DFT results

- TiPd2 (I4/mmm, tetragonal), (1 0 3) slab: r2SCAN surface formation energy 1.87 J/m^2
- Co4Ni15Zn (P4/mmm, tetragonal): r2SCAN lowest antisite pair formation energy -0.13 eV
- beta-Ca2SiO4 (P21/c), site: Ca2: r2SCAN+U ΔSCF Stokes shift ΔS for Ce³⁺ ions 0.55 eV
- LiP3 (Pmn21, orthorhombic): r2SCAN+rVV10 calculated density 2.15 g/cm^3, cohesive energy per atom 3.36 eV atom⁻¹
- Sn2(CN2)3 (R-3c): r2SCAN magnetic moment 0.00 μB per atom
- MgZn2BeS4 (Pc, monoclinic): r2SCAN calculated density 3.21 g/cm^3, E_hull (compound itself excluded from the hull) 32 meV per atom, cohesive energy per atom 3.72 eV atom⁻¹
- Zr2Pd2N (P-3m1, trigonal): r2SCAN formation enthalpy -0.98 eV atom⁻¹
- L12 Cu3Al (Pm-3m): r2SCAN formation enthalpy -0.19 eV atom⁻¹ [measured: Cu3Al (phase not stated): formation enthalpy = -16.8 kcal/mol (298 K)]